First-principles data

| crystal | case | theory | remark | result |
|---|---|---|---|---|
| hydroxylated (0001) surface of wurtzite ZnO with 5.6 bridging OH groups per nm² | surface O atom (bonded to H and Zn; accepting an H bond from O; 0.6 Å above the adsorbate-free surface's top heavy atom) beside intact adsorbed Si2H6, adsorbed at a surface density of 0.92 × 10¹⁴ per cm² | r²SCAN ΔSCF on r²SCAN+rVV10 geometries | its lab check passed, but had no case like this; the slab has an unscreened polarization field; the slab's own field lowers the top's lines by roughly 0.2 eV against the substrate's; at best metastable, as a reacted form is lower; a bond of the surface opens | binding energy Eb of the oxygen 1s level with respect to the vacuum level of the surface without adsorbates (calibrated to one measured line) 534.32 eV; oxygen 1s core-electron binding energy shift (ΔCEBE) from the same level in the substrate 1.04 eV; O 1s initial-state shift vs. the substrate line -0.26 eV |
| hydroxylated α-Al2O3(0001), with 15.3 bridging OH per nm² | surface O atom (bonded to 2 Al, and to W of the adsorbate; 0.1 Å above the adsorbate-free surface's top heavy atom) beside the adsorbed product of the step O-H* + O-WCl4* → (O)2WCl3* + HCl (earlier: WCl5 binds at O-H and loses Cl as HCl), coverage 0.73 per nm² | r²SCAN ΔSCF on r²SCAN+rVV10 geometries | its lab check passed, but had no case like this; the product may have lower forms; less sure, as electrons probably drifted into a level that the hole pulls down | binding energy Eb of the oxygen 1s level with respect to the vacuum level of the surface without adsorbates (calibrated to one measured line) 534.99 eV; oxygen 1s core-electron binding energy shift (ΔCEBE) from the same level in the substrate 0.75 eV; O 1s final-state shift vs. the substrate line -0.78 eV |
| a-SiO2 with OH coverage of 4.1 nm⁻² | surface O atom (bonded to Si, and to Sn of the adsorbate; 0.3 Å below the adsorbate-free surface's top heavy atom; one of 2 alike) beside the adsorbed product of the step O-H* + O-SnBr3* → (O)2SnBr2* + HBr (earlier: SnBr4 binds at O-H and loses Br as HBr), adsorbed at a surface density of 0.69 × 10¹⁴ per cm² | PBEsol ΔSCF on r²SCAN+rVV10 geometries | its lab check passed, but had no case like this; one small patch, and a learned potential made the glass; the surface is metastable, as it has a lower form; the product may have lower forms | binding energy Eb of the oxygen 1s level with respect to the vacuum level of the surface without adsorbates (calibrated to one measured line) 537.68 eV; oxygen 1s core-electron binding energy shift (ΔCEBE) from the same level in the substrate -0.49 eV |
| bare Al(111) | O atom (bonded to 3 Al of the surface) of reacted NO (split into N (on Al) and O (on Al)), coverage 0.91 per nm² | r²SCAN ΔSCF on r²SCAN+rVV10 geometries | its lab check passed, but had no case like this; other products may be lower | O 1s binding energy (referenced to the Fermi level, calibrated to one measured line) 530.95 eV |
| clean m-HfO2(001) | surface O atom (bonded to 2 Hf, and to Hf of the adsorbate; 0.1 Å above the adsorbate-free surface's top heavy atom; one of 2 alike) beside intact adsorbed HfCp(NMe2)3, adsorbed at a surface density of 0.95 × 10¹⁴ per cm² | r²SCAN ΔSCF on r²SCAN+rVV10 geometries | its lab check passed, but had no case like this; the surface is metastable, as it has a lower form; partly dissociated, with a bond stretched by over 18%; a bond of the surface opens | binding energy Eb of the oxygen 1s level with respect to the vacuum level of the surface without adsorbates (calibrated to one measured line) 535.14 eV; oxygen 1s core-electron binding energy shift (ΔCEBE) from the same level in the substrate -0.90 eV; O 1s initial-state shift vs. the substrate line -0.81 eV; O 1s final-state shift vs. the substrate line -0.09 eV |
| hydroxylated monoclinic ZrO2(-111) surface (4.5 bridging OH/nm²) | O atom (in C11H19O2; bonded to C, and to Zr of the surface; accepting an H bond from O; one of 2 alike) of reacted 2,2,6,6-tetramethyl-3,5-heptanedione (enol) (split into C11H19O2 (on Zr) and H (on O)), adsorbed at a surface density of 0.56 × 10¹⁴ per cm² | r²SCAN ΔSCF on r²SCAN+rVV10 geometries | its lab check passed, but had no case like this; other products may be lower | binding energy Eb of the oxygen 1s level with respect to the vacuum level of the surface without adsorbates (calibrated to one measured line) 536.30 eV; oxygen 1s core-electron binding energy shift (ΔCEBE) from the same level in the substrate 1.64 eV; O 1s initial-state shift vs. the substrate line 0.90 eV; O 1s final-state shift vs. the substrate line 0.74 eV |